Relaxed structures from a DFT study of the reaction AlMe3 → AlMe2* + Me* (dissociative adsorption) on bare Ta(110)

They can include metastable forms and reference structures, such as a clean host or a free molecule. Learned potentials proposed many of the starting structures, and made any amorphous part.

A slab (AlC3H9Ta64), relaxed in r2SCAN+rVV10 with the first 32 atoms held:
77
Lattice="11.4097 0 0 -3.8032 10.7572 0 0 0 25" pbc="T T F"
Ta 0.951 1.345 6
Ta 3.803 1.345 6
Ta 6.656 1.345 6
Ta 9.508 1.345 6
Ta 0 4.034 6
Ta 2.852 4.034 6
Ta 5.705 4.034 6
Ta 8.557 4.034 6
Ta -0.951 6.723 6
Ta 1.902 6.723 6
Ta 4.754 6.723 6
Ta 7.606 6.723 6
Ta -1.902 9.412 6
Ta 0.951 9.412 6
Ta 3.803 9.412 6
Ta 6.656 9.412 6
Ta 0 0 8.329
Ta 2.852 0 8.329
Ta 5.705 0 8.329
Ta 8.557 0 8.329
Ta -0.951 2.689 8.329
Ta 1.902 2.689 8.329
Ta 4.754 2.689 8.329
Ta 7.606 2.689 8.329
Ta -1.902 5.379 8.329
Ta 0.951 5.379 8.329
Ta 3.803 5.379 8.329
Ta 6.656 5.379 8.329
Ta -2.852 8.068 8.329
Ta 0 8.068 8.329
Ta 2.852 8.068 8.329
Ta 5.705 8.068 8.329
Ta 0.959 1.338 10.644
Ta 9.506 1.347 10.632
Ta -0.004 4.035 10.632
Ta 2.849 4.035 10.647
Ta 5.702 4.039 10.639
Ta 8.561 4.032 10.625
Ta 7.601 6.723 10.64
Ta 6.654 9.415 10.647
Ta 3.818 1.336 10.653
Ta 6.659 1.338 10.653
Ta -0.943 6.722 10.652
Ta 1.893 6.738 10.667
Ta 4.747 6.728 10.662
Ta -1.888 9.402 10.654
Ta 0.965 9.402 10.681
Ta 3.787 9.416 10.667
Ta 2.822 0.022 12.862
Ta 8.548 0.008 12.859
Ta 11.391 0.02 12.89
Ta -0.95 2.687 12.881
Ta 1.876 2.699 12.89
Ta 4.742 2.724 12.874
Ta 7.62 2.696 12.855
Ta 3.841 5.324 12.882
Ta 0.941 5.384 12.858
Ta 6.676 5.365 12.896
Ta 9.508 5.365 12.855
Ta 5.771 8.052 12.883
Ta 8.522 8.068 12.874
Ta 5.721 0.021 13.056
Ta -0.016 8.044 13.058
Ta 2.869 8.057 13.068
H 3.803 7.398 14.91
H 5.708 1.076 15.034
H -1.013 7.706 15.035
Al 1.449 9.061 15.202
C 3.07 7.913 15.603
C 5.495 0.22 15.727
C -0.276 8.192 15.727
H 4.584 0.531 16.246
H 2.7 7.08 16.208
H 3.73 8.537 16.213
H -0.872 8.948 16.247
H 6.34 0.276 16.421
H -0.046 7.377 16.42

A slab (AlC3H9Ta64), relaxed in r2SCAN+rVV10 with the first 32 atoms held:
77
Lattice="11.4097 0 0 -3.8032 10.7572 0 0 0 25" pbc="T T F"
Ta 0.951 1.345 6
Ta 3.803 1.345 6
Ta 6.656 1.345 6
Ta 9.508 1.345 6
Ta 0 4.034 6
Ta 2.852 4.034 6
Ta 5.705 4.034 6
Ta 8.557 4.034 6
Ta -0.951 6.723 6
Ta 1.902 6.723 6
Ta 4.754 6.723 6
Ta 7.606 6.723 6
Ta -1.902 9.412 6
Ta 0.951 9.412 6
Ta 3.803 9.412 6
Ta 6.656 9.412 6
Ta 0 0 8.329
Ta 2.852 0 8.329
Ta 5.705 0 8.329
Ta 8.557 0 8.329
Ta -0.951 2.689 8.329
Ta 1.902 2.689 8.329
Ta 4.754 2.689 8.329
Ta 7.606 2.689 8.329
Ta -1.902 5.379 8.329
Ta 0.951 5.379 8.329
Ta 3.803 5.379 8.329
Ta 6.656 5.379 8.329
Ta -2.852 8.068 8.329
Ta 0 8.068 8.329
Ta 2.852 8.068 8.329
Ta 5.705 8.068 8.329
Ta 0.955 1.348 10.638
Ta 3.804 1.334 10.648
Ta 9.513 1.345 10.632
Ta 6.654 1.352 10.64
Ta 0.002 4.024 10.614
Ta 8.553 4.035 10.646
Ta -0.94 6.717 10.647
Ta -1.901 9.407 10.65
Ta 6.654 9.418 10.632
Ta 2.85 4.035 10.658
Ta 5.701 4.034 10.663
Ta 1.917 6.721 10.666
Ta 4.736 6.713 10.676
Ta 7.595 6.727 10.65
Ta 0.952 9.405 10.654
Ta 3.802 9.403 10.676
Ta 0.954 5.369 12.847
Ta 5.656 8.073 12.831
Ta 2.817 0.008 12.896
Ta 5.69 0.012 12.854
Ta 8.569 0.01 12.852
Ta 11.408 0.002 12.88
Ta 4.773 2.645 12.875
Ta -0.936 2.688 12.872
Ta 1.903 2.694 12.885
Ta 7.643 2.67 12.897
Ta 6.721 5.35 12.874
Ta 9.502 5.374 12.891
Ta -0.023 8.066 12.884
Ta 8.54 8.064 12.889
Ta 3.781 5.335 13.147
Ta 2.816 8.064 13.201
H 4.85 4.779 14.924
H 2.907 9.263 15.007
Al 2.216 6.291 15.284
C 4.03 5.272 15.528
C 2.771 8.298 15.568
H 3.667 4.453 16.157
H 4.585 5.978 16.153
H 3.676 8.247 16.181
H 1.921 8.52 16.221
H 0.794 4.749 16.768
C 1.074 5.805 16.803
H 0.151 6.388 16.81
H 1.592 5.982 17.752

A slab (AlC3H9Ta64), relaxed in r2SCAN+rVV10 with the first 32 atoms held:
77
Lattice="11.4097 0 0 -3.8032 10.7572 0 0 0 25" pbc="T T F"
Ta 0.951 1.345 6
Ta 3.803 1.345 6
Ta 6.656 1.345 6
Ta 9.508 1.345 6
Ta 0 4.034 6
Ta 2.852 4.034 6
Ta 5.705 4.034 6
Ta 8.557 4.034 6
Ta -0.951 6.723 6
Ta 1.902 6.723 6
Ta 4.754 6.723 6
Ta 7.606 6.723 6
Ta -1.902 9.412 6
Ta 0.951 9.412 6
Ta 3.803 9.412 6
Ta 6.656 9.412 6
Ta 0 0 8.329
Ta 2.852 0 8.329
Ta 5.705 0 8.329
Ta 8.557 0 8.329
Ta -0.951 2.689 8.329
Ta 1.902 2.689 8.329
Ta 4.754 2.689 8.329
Ta 7.606 2.689 8.329
Ta -1.902 5.379 8.329
Ta 0.951 5.379 8.329
Ta 3.803 5.379 8.329
Ta 6.656 5.379 8.329
Ta -2.852 8.068 8.329
Ta 0 8.068 8.329
Ta 2.852 8.068 8.329
Ta 5.705 8.068 8.329
Ta 0.951 1.349 10.643
Ta 3.81 1.338 10.644
Ta 6.659 1.348 10.648
Ta 9.508 1.352 10.63
Ta 0.008 4.032 10.638
Ta 2.845 4.015 10.616
Ta 8.563 4.034 10.64
Ta 4.753 6.73 10.648
Ta -1.896 9.412 10.647
Ta 6.652 9.427 10.638
Ta 5.712 4.034 10.651
Ta -0.95 6.72 10.675
Ta 1.916 6.722 10.669
Ta 7.605 6.717 10.659
Ta 0.947 9.416 10.654
Ta 3.794 9.402 10.668
Ta 2.818 0.018 12.896
Ta 5.657 0.031 12.861
Ta 11.396 0.028 12.893
Ta -0.926 2.678 12.865
Ta 1.929 2.694 12.898
Ta 4.786 2.654 12.901
Ta 7.628 2.712 12.887
Ta 1.014 5.348 12.92
Ta 3.824 5.323 12.85
Ta -1.881 5.388 12.937
Ta 6.67 5.377 12.912
Ta -0.085 8.072 12.919
Ta 5.676 8.066 12.885
Ta 8.504 8.116 12.868
Ta 4.764 10.749 12.855
Ta 2.872 8.046 13.13
C -0.358 6.337 14.612
H 1.981 8.865 14.933
H 0.486 5.787 15.092
H -1.256 5.925 15.125
H -0.303 7.363 15.057
Al 4.181 6.802 15.184
C 2.704 8.24 15.535
H 3.242 8.975 16.138
H 2.044 7.667 16.197
H 5.492 5.501 16.974
C 4.824 6.363 16.976
H 5.379 7.216 17.38
H 3.998 6.155 17.661

A slab (AlC3H9Ta64), relaxed in r2SCAN+rVV10 with the first 32 atoms held:
77
Lattice="11.4097 0 0 -3.8032 10.7572 0 0 0 25" pbc="T T F"
Ta 0.951 1.345 6
Ta 3.803 1.345 6
Ta 6.656 1.345 6
Ta 9.508 1.345 6
Ta 0 4.034 6
Ta 2.852 4.034 6
Ta 5.705 4.034 6
Ta 8.557 4.034 6
Ta -0.951 6.723 6
Ta 1.902 6.723 6
Ta 4.754 6.723 6
Ta 7.606 6.723 6
Ta -1.902 9.412 6
Ta 0.951 9.412 6
Ta 3.803 9.412 6
Ta 6.656 9.412 6
Ta 0 0 8.329
Ta 2.852 0 8.329
Ta 5.705 0 8.329
Ta 8.557 0 8.329
Ta -0.951 2.689 8.329
Ta 1.902 2.689 8.329
Ta 4.754 2.689 8.329
Ta 7.606 2.689 8.329
Ta -1.902 5.379 8.329
Ta 0.951 5.379 8.329
Ta 3.803 5.379 8.329
Ta 6.656 5.379 8.329
Ta -2.852 8.068 8.329
Ta 0 8.068 8.329
Ta 2.852 8.068 8.329
Ta 5.705 8.068 8.329
Ta 0.953 1.342 10.645
Ta 3.811 1.335 10.649
Ta 6.662 1.345 10.631
Ta 9.507 1.349 10.633
Ta -0.01 4.033 10.615
Ta 2.843 4.043 10.647
Ta 5.7 4.034 10.649
Ta 8.56 4.039 10.637
Ta 7.596 6.72 10.648
Ta 6.663 9.414 10.639
Ta -0.949 6.72 10.657
Ta 1.894 6.739 10.669
Ta 4.746 6.721 10.655
Ta -1.901 9.408 10.663
Ta 0.946 9.392 10.675
Ta 3.794 9.408 10.678
Ta 0.945 5.378 12.849
Ta 5.72 8.057 12.85
Ta 1.924 10.714 12.827
Ta 8.562 0.014 12.853
Ta 11.378 0.027 12.895
Ta 2.803 0.054 12.873
Ta -0.954 2.705 12.873
Ta 1.9 2.683 12.891
Ta 4.757 2.672 12.888
Ta 7.61 2.688 12.877
Ta 6.675 5.346 12.896
Ta -1.896 5.384 12.882
Ta 3.81 5.357 12.887
Ta 8.506 8.071 12.876
Ta -0.04 8.032 13.139
Ta 2.856 8.031 13.212
H -0.904 8.894 14.911
H 4.004 8.396 15.024
Al 1.367 6.883 15.286
C -0.196 8.256 15.522
C 3.061 8.108 15.564
H -0.874 7.651 16.13
H 2.752 9.03 16.063
H 0.292 8.995 16.166
H 3.443 7.417 16.324
H 0.453 4.934 16.687
C 1.261 5.657 16.815
H 2.188 5.093 16.945
H 1.07 6.208 17.742

A slab (AlC3H9Ta64), relaxed in r2SCAN+rVV10 with the first 32 atoms held:
77
Lattice="11.4097 0 0 -3.8032 10.7572 0 0 0 25" pbc="T T F"
Ta 0.951 1.345 6
Ta 3.803 1.345 6
Ta 6.656 1.345 6
Ta 9.508 1.345 6
Ta 0 4.034 6
Ta 2.852 4.034 6
Ta 5.705 4.034 6
Ta 8.557 4.034 6
Ta -0.951 6.723 6
Ta 1.902 6.723 6
Ta 4.754 6.723 6
Ta 7.606 6.723 6
Ta -1.902 9.412 6
Ta 0.951 9.412 6
Ta 3.803 9.412 6
Ta 6.656 9.412 6
Ta 0 0 8.329
Ta 2.852 0 8.329
Ta 5.705 0 8.329
Ta 8.557 0 8.329
Ta -0.951 2.689 8.329
Ta 1.902 2.689 8.329
Ta 4.754 2.689 8.329
Ta 7.606 2.689 8.329
Ta -1.902 5.379 8.329
Ta 0.951 5.379 8.329
Ta 3.803 5.379 8.329
Ta 6.656 5.379 8.329
Ta -2.852 8.068 8.329
Ta 0 8.068 8.329
Ta 2.852 8.068 8.329
Ta 5.705 8.068 8.329
Ta 0.96 1.343 10.645
Ta 6.654 1.349 10.627
Ta 9.509 1.351 10.634
Ta -0.003 4.026 10.609
Ta 2.853 4.027 10.64
Ta 8.554 4.041 10.636
Ta 7.595 6.725 10.648
Ta 6.662 9.414 10.64
Ta 3.811 1.339 10.651
Ta 5.702 4.037 10.656
Ta -0.946 6.717 10.652
Ta 1.915 6.721 10.677
Ta 4.753 6.722 10.654
Ta -1.898 9.411 10.671
Ta 0.954 9.403 10.662
Ta 3.8 9.404 10.675
Ta 1.911 10.748 12.838
Ta 8.549 0.006 12.85
Ta 11.359 0.049 12.866
Ta -0.956 2.721 12.876
Ta 1.923 2.67 12.901
Ta 4.756 2.663 12.9
Ta 7.603 2.691 12.877
Ta 0.951 5.336 12.859
Ta -1.899 5.371 12.886
Ta 3.792 5.355 12.898
Ta 6.69 5.381 12.895
Ta -2.851 8.084 12.931
Ta 5.726 8.066 12.858
Ta -0.987 10.75 12.937
Ta 0.067 8.006 12.953
Ta 2.877 8.034 13.226
C -1.35 9.022 14.608
H -0.513 8.447 15.083
H -2.255 8.61 15.111
H 3.538 8.969 15.107
H -1.269 10.033 15.076
Al 1.853 6.456 15.185
C 2.97 8.158 15.627
H 3.721 7.698 16.277
H 2.258 8.7 16.257
H 0.742 4.866 16.865
C 1.338 5.775 16.947
H 2.225 5.547 17.546
H 0.752 6.517 17.498

A slab (AlC3H9Ta64), relaxed in r2SCAN+rVV10 with the first 32 atoms held:
77
Lattice="11.4097 0 0 -3.8032 10.7572 0 0 0 25" pbc="T T F"
Ta 0.951 1.345 6
Ta 3.803 1.345 6
Ta 6.656 1.345 6
Ta 9.508 1.345 6
Ta 0 4.034 6
Ta 2.852 4.034 6
Ta 5.705 4.034 6
Ta 8.557 4.034 6
Ta -0.951 6.723 6
Ta 1.902 6.723 6
Ta 4.754 6.723 6
Ta 7.606 6.723 6
Ta -1.902 9.412 6
Ta 0.951 9.412 6
Ta 3.803 9.412 6
Ta 6.656 9.412 6
Ta 0 0 8.329
Ta 2.852 0 8.329
Ta 5.705 0 8.329
Ta 8.557 0 8.329
Ta -0.951 2.689 8.329
Ta 1.902 2.689 8.329
Ta 4.754 2.689 8.329
Ta 7.606 2.689 8.329
Ta -1.902 5.379 8.329
Ta 0.951 5.379 8.329
Ta 3.803 5.379 8.329
Ta 6.656 5.379 8.329
Ta -2.852 8.068 8.329
Ta 0 8.068 8.329
Ta 2.852 8.068 8.329
Ta 5.705 8.068 8.329
Ta 0.96 1.343 10.644
Ta 6.654 1.349 10.626
Ta 9.509 1.35 10.635
Ta -0.003 4.026 10.61
Ta 2.853 4.026 10.639
Ta 8.554 4.04 10.635
Ta 7.596 6.725 10.648
Ta 6.662 9.413 10.64
Ta 3.811 1.339 10.652
Ta 5.703 4.036 10.656
Ta -0.946 6.717 10.651
Ta 1.917 6.72 10.679
Ta 4.754 6.722 10.652
Ta -1.898 9.41 10.672
Ta 0.954 9.403 10.662
Ta 3.801 9.403 10.676
Ta 1.91 10.753 12.835
Ta 8.553 0.003 12.852
Ta 11.362 0.048 12.865
Ta -0.954 2.721 12.877
Ta 1.925 2.671 12.9
Ta 4.757 2.662 12.902
Ta 7.605 2.688 12.877
Ta 0.949 5.337 12.862
Ta -1.898 5.369 12.885
Ta 3.792 5.354 12.894
Ta 6.691 5.382 12.895
Ta -2.852 8.083 12.932
Ta 5.722 8.064 12.858
Ta -0.99 10.749 12.938
Ta 0.065 8.007 12.952
Ta 2.874 8.038 13.227
C -1.347 9.018 14.612
H -0.51 8.446 15.088
H -2.252 8.607 15.113
H 3.258 9.134 15.097
H -1.269 10.032 15.076
Al 1.899 6.43 15.186
C 2.902 8.209 15.618
H 3.764 7.88 16.205
H 2.146 8.594 16.31
H 0.943 4.755 16.881
C 1.445 5.72 16.953
H 0.783 6.405 17.49
H 2.347 5.59 17.56

A slab (AlC3H9Ta64), relaxed in r2SCAN+rVV10 with the first 32 atoms held:
77
Lattice="11.4097 0 0 -3.8032 10.7572 0 0 0 25" pbc="T T F"
Ta 0.951 1.345 6
Ta 3.803 1.345 6
Ta 6.656 1.345 6
Ta 9.508 1.345 6
Ta 0 4.034 6
Ta 2.852 4.034 6
Ta 5.705 4.034 6
Ta 8.557 4.034 6
Ta -0.951 6.723 6
Ta 1.902 6.723 6
Ta 4.754 6.723 6
Ta 7.606 6.723 6
Ta -1.902 9.412 6
Ta 0.951 9.412 6
Ta 3.803 9.412 6
Ta 6.656 9.412 6
Ta 0 0 8.329
Ta 2.852 0 8.329
Ta 5.705 0 8.329
Ta 8.557 0 8.329
Ta -0.951 2.689 8.329
Ta 1.902 2.689 8.329
Ta 4.754 2.689 8.329
Ta 7.606 2.689 8.329
Ta -1.902 5.379 8.329
Ta 0.951 5.379 8.329
Ta 3.803 5.379 8.329
Ta 6.656 5.379 8.329
Ta -2.852 8.068 8.329
Ta 0 8.068 8.329
Ta 2.852 8.068 8.329
Ta 5.705 8.068 8.329
Ta 0.951 1.349 10.644
Ta 6.662 1.346 10.64
Ta 9.507 1.352 10.632
Ta -0.012 4.03 10.61
Ta 2.851 4.026 10.641
Ta 5.706 4.032 10.648
Ta 8.561 4.039 10.638
Ta -1.904 9.423 10.644
Ta 6.65 9.425 10.638
Ta 3.811 1.33 10.655
Ta -0.95 6.724 10.679
Ta 1.903 6.732 10.672
Ta 4.748 6.725 10.653
Ta 7.585 6.731 10.652
Ta 0.95 9.397 10.662
Ta 3.793 9.409 10.673
Ta 0.979 5.329 12.834
Ta 2.792 0.028 12.884
Ta 8.533 0.024 12.852
Ta 11.373 0.033 12.903
Ta -0.95 2.712 12.871
Ta 1.928 2.664 12.906
Ta 4.773 2.662 12.898
Ta 7.632 2.716 12.881
Ta -1.909 5.405 12.95
Ta 3.814 5.353 12.89
Ta 6.66 5.373 12.88
Ta 5.694 8.081 12.864
Ta 8.487 8.13 12.893
Ta 1.886 10.736 12.852
Ta 0.012 7.997 12.979
Ta 2.858 8.062 13.202
C -1.63 7.172 14.623
H -1.689 6.175 15.116
H -0.708 7.6 15.091
H -2.462 7.746 15.091
H 3.714 8.828 15.101
Al 1.935 6.432 15.158
C 3.065 8.091 15.634
H 2.394 8.704 16.243
H 3.77 7.582 16.3
H 0.505 4.962 16.719
C 1.239 5.757 16.861
H 0.776 6.557 17.446
H 2.057 5.345 17.46

A slab (AlC3H9Ta64), relaxed in r2SCAN+rVV10 with the first 32 atoms held:
77
Lattice="11.4097 0 0 -3.8032 10.7572 0 0 0 25" pbc="T T F"
Ta 0.951 1.345 6
Ta 3.803 1.345 6
Ta 6.656 1.345 6
Ta 9.508 1.345 6
Ta 0 4.034 6
Ta 2.852 4.034 6
Ta 5.705 4.034 6
Ta 8.557 4.034 6
Ta -0.951 6.723 6
Ta 1.902 6.723 6
Ta 4.754 6.723 6
Ta 7.606 6.723 6
Ta -1.902 9.412 6
Ta 0.951 9.412 6
Ta 3.803 9.412 6
Ta 6.656 9.412 6
Ta 0 0 8.329
Ta 2.852 0 8.329
Ta 5.705 0 8.329
Ta 8.557 0 8.329
Ta -0.951 2.689 8.329
Ta 1.902 2.689 8.329
Ta 4.754 2.689 8.329
Ta 7.606 2.689 8.329
Ta -1.902 5.379 8.329
Ta 0.951 5.379 8.329
Ta 3.803 5.379 8.329
Ta 6.656 5.379 8.329
Ta -2.852 8.068 8.329
Ta 0 8.068 8.329
Ta 2.852 8.068 8.329
Ta 5.705 8.068 8.329
Ta 0.961 1.341 10.644
Ta 6.654 1.349 10.627
Ta 9.51 1.351 10.635
Ta -0.003 4.026 10.611
Ta 2.854 4.027 10.639
Ta 8.555 4.04 10.635
Ta 7.596 6.725 10.648
Ta 6.663 9.413 10.64
Ta 3.812 1.339 10.651
Ta 5.703 4.036 10.656
Ta -0.946 6.716 10.652
Ta 1.916 6.719 10.678
Ta 4.754 6.722 10.653
Ta -1.896 9.409 10.674
Ta 0.955 9.401 10.662
Ta 3.8 9.403 10.676
Ta 1.91 10.748 12.837
Ta 8.55 0.006 12.851
Ta 11.361 0.048 12.865
Ta -0.954 2.721 12.877
Ta 1.923 2.669 12.897
Ta 4.757 2.661 12.901
Ta 7.605 2.692 12.876
Ta 0.952 5.337 12.864
Ta -1.897 5.368 12.886
Ta 3.791 5.355 12.896
Ta 6.693 5.383 12.895
Ta -2.851 8.08 12.932
Ta 5.726 8.067 12.858
Ta -0.985 10.748 12.94
Ta 0.064 8.008 12.953
Ta 2.876 8.035 13.224
C -1.35 9.021 14.614
H -0.519 8.448 15.098
H -2.26 8.612 15.109
H 3.486 9.009 15.103
H -1.274 10.036 15.077
Al 1.875 6.449 15.187
C 2.956 8.175 15.626
H 3.729 7.743 16.269
H 2.229 8.688 16.263
H 0.735 4.879 16.869
C 1.391 5.747 16.95
H 2.29 5.44 17.493
H 0.883 6.504 17.556
